Simulation summary

the gas-phase reaction Mo(CO)5 + C6H5OH → MoH(OC6H5)(CO)5, second reactant: a molecular model of a phenolic hydroxyl; surface modeled: an oxidised carbon mask, or a resist by ωB97X-D3(BJ) -> Hirshfeld atomic charge on molybdenum in reactant 1 0.27 e, second reactant's reacting H–O bond length 0.96 angstrom, H-O Mayer BO (reacting bond, reactant 2) 0.96
the gas-phase oxidative addition MoCp2 + H2 → MoH2Cp2 by ωB97X-D3(BJ) -> Hirshfeld atomic charge on molybdenum in reactant 1 0.36 e, second-reactant H-H bond length for the bond that reacts 0.76 angstrom, H–H Mayer BO (reacting bond of reactant 2) 1.00
the gas-phase addition MoOF4 + CH3OH → Mo(CH3O)(OH)F4 by ωB97X-D3(BJ) -> Hirshfeld atomic charge on molybdenum in reactant 1 1.13 e, second reactant's reacting H–O bond length 0.96 angstrom, H-O Mayer BO (reacting bond, reactant 2) 0.98
gas-phase oxidative addition Mo(CH2CHCH2)Cp(CO) + CH3CH2I → Mo(CH2CHCH2)(C2H5)CpI(CO) by ωB97X-D3(BJ) -> Hirshfeld atomic charge on molybdenum in reactant 1 0.43 e, second reactant's reacting C–I bond length 2.13 angstrom, C-I Mayer BO (reacting bond, reactant 2) 1.03, q_Hirshfeld(C) at the reaction site in reactant 2 -0.08 e
gas-phase reaction Mo(MeCp)(CO)(NO) + Si(NH2)4 → MoH(NHSi(NH2)3)(MeCp)(CO)(NO), second reactant: a molecular model of an amino group; surface modeled: silicon nitride by ωB97X-D3(BJ) -> Hirshfeld atomic charge on molybdenum in reactant 1 0.43 e, second reactant's reacting H–N bond length 1.01 angstrom, H-N Mayer BO (reacting bond, reactant 2) 0.95
the gas-phase addition MoO2Cl2 + BCl3 → MoO(BCl2O)Cl3 by ωB97X-D3(BJ) -> Hirshfeld atomic charge on molybdenum in reactant 1 0.89 e, second reactant's reacting B–Cl bond length 1.74 angstrom, B-Cl Mayer BO (reacting bond, reactant 2) 1.33, Hirshfeld charge on B in the second reactant 0.16 e
addition channel of the gas-phase MoOF4 + SiH4 reaction leading to Mo(SiH3)(OH)F4 by ωB97X-D3(BJ) -> Hirshfeld atomic charge on molybdenum in reactant 1 1.13 e, second reactant's reacting H–Si bond length 1.48 angstrom, H-Si Mayer BO (reacting bond, reactant 2) 0.96
addition channel of the gas-phase MoO2Br2 + Si2H6 reaction leading to MoO(SiH3O)(SiH3)Br2 by ωB97X-D3(BJ) -> Hirshfeld atomic charge on molybdenum in reactant 1 0.83 e, second-reactant Si-Si bond length for the bond that reacts 2.33 angstrom, Si–Si Mayer BO (reacting bond of reactant 2) 0.95, q_Hirshfeld(Si) at the reaction site in reactant 2 0.2 e
gas-phase reaction MoO2Br2 + Si(OCH3)(OSiH3)3 → MoO(OSi(OSiH3)3)(CH3O)Br2, second reactant: a molecular model of a methoxy group; surface modeled: silica by ωB97X-D3(BJ) -> Hirshfeld atomic charge on molybdenum in reactant 1 0.83 e, second reactant's reacting Si–O bond length 1.62 angstrom, Si-O Mayer BO (reacting bond, reactant 2) 1.24, q_Hirshfeld(Si) at the reaction site in reactant 2 0.6 e